Computed values

At the r²SCAN level, CsRb2ReO4 [I-42m] shows a calculated band gap of 2.0 eV.